Q: What does PBEsol give for Ba₂PtO₄ [Cmmm, #65] (remark: doubtful: two programs disagree under PBEsol)?
A: The formation energy from the elements is -1.83 eV atom⁻¹.

Task: estimate the r2SCAN result for Mg₂SnGeP₄ [I4̄, #82].
Answer: reciprocal of the direction-averaged inverse hole effective mass 0.337 m_e, G_VRH 32.52 GPa, Young's modulus (Voigt–Reuss–Hill average) 84.06 GPa, largest normal-mode wavenumber at the simulation cell's Brillouin-zone center 382.1 1/cm, mixing enthalpy with respect to I4̄2d MgGeP₂ and I4̄2d MgSnP₂ 4.666 meV/atom and νH 0.292

Task: estimate the PBEsol result for Ag₂Al₂STeSe₂ [C2, #5] (+0.5% equibiaxial strain in (001)) (remark: without LO-TO splitting).
Answer: ω_max(Γ) 401 1/cm

Task: estimate the r2SCAN result for ordered W₀.₅Mo₀.₅Pt₂ [P4/mmm, #123] (+2.4% uniaxial deformation along [001]).
Answer: lattice parameter along the a axis 2.739 Å, c-axis length 12.32 Å, volumetric mass density 19.04 g/cm3, nearest-neighbor distance averaged over all atoms 2.739 Å, shortest W nearest-neighbour distance 2.739 Å and maximum distance from W to its first-shell neighbors 2.755 Å

Task: estimate the LDA+SOC result for Fr₂PI₃Br₂ [Cm, #8] (remark: doubtful: it includes the strain energy of another functional's geometry).
Answer: mixing enthalpy with respect to I4mm Fr₂PBr₅ and I4mm Fr₂PI₅ 12.69 meV/atom

Q: What does r2SCAN give for LaInSe2 [P21/m]?
A: The volumetric mass density is 6.323 g/cm3, the nearest-neighbor distance averaged over all atoms is 2.867 Å, the lattice parameter along the a axis is 6.121 Å, the unit-cell edge length b is 4.456 Å, the c-axis length is 8.448 Å and the lattice parameter β (conventional cell) is 110.2 deg.

Task: estimate the r²SCAN+SOC result for AgHg₂InSe₃S [Cm, #8].
Answer: mixing enthalpy with respect to I4̄2m AgHg₂InS₄ and I4̄2m AgHg₂InSe₄ 1.690 meV/atom

Task: estimate the PET-OMat-S (machine-learned potential) result for MgBe₄CdTe₆ [P3, #143].
Answer: transverse sound velocity vt of the polycrystalline aggregate 2.146 km/s and θD^el 238.7 K

Q: What does HSE06 give for RbK₂TlBr₄ [P2/m, #10] (+2.4% equibiaxial strain in (001))?
A: The calculated Eg is 4.64 eV.

Task: estimate the r2SCAN result for YSc2AlN4 [Pmmm].
Answer: lattice parameter along the a axis 3.146 Å, unit-cell edge length b 4.621 Å, c-axis length 6.328 Å, volumetric mass density 4.726 g/cm3 and nearest-neighbor distance averaged over all atoms 2.180 Å

Q: What does r2SCAN give for TaZr₃Ga₂ [Fmm2, #42]?
A: The volumetric mass density is 8.526 g/cm3, the nearest-neighbor distance averaged over all atoms is 2.765 Å, the lattice parameter along the a axis is 5.317 Å, the unit-cell edge length b is 9.243 Å, the c-axis length is 9.418 Å and the mean Ta-site bond distance (CN = 15) is 3.204 Å.

Q: What does rVV10 give for TaS₂ [R3̄m, #166] ([11̄00] axis strained by -2.4%, remaining dimensions unchanged)?
A: The mean density of states in a window of roughly ±0.2 eV centred on EF is 0.510 states/eV per atom, the ⟨vF⟩ is 5.167 10⁵ m/s, the strain-induced change in total energy is 5.853 meV/atom and the uniaxial stress (+ tensile, − compressive) is -3.974 GPa.

Q: What does HSE06 give for CuTlI4 [I-4]?
A: The calculated Eg is 1.28 eV.

Task: estimate the rMS-RPBEl result for Y₃Au₂Ga [P4/mmm, #123] (-0.75% uniaxial deformation along [100]).
Answer: mean density of states in a window of roughly ±0.2 eV centred on EF 0.551 states/eV per atom, strain-induced change in total energy 0.187 meV/atom and uniaxial stress (+ tensile, − compressive) -0.548 GPa

Task: estimate the r2SCAN result for Sr₅MgS₆ [C2/m, #12] (constrained to the Ca₅MgS₆ lattice) (remark: without LO-TO splitting).
Answer: ω_max(Γ) 315 1/cm

Q: What does r2SCAN give for CoSe [P6₃/mmc, #194]?
A: The compression modulus is 141 GPa.